Simulation summary

formula; space group; functional; remark; mixing enthalpy with respect to Ibam Ba2MgBi2 and Ibam Ba2ZnBi2 [meV/atom]
Ba4MgZnBi4; I222; LDA; doubtful: it includes the strain energy of another functional's geometry; 4.073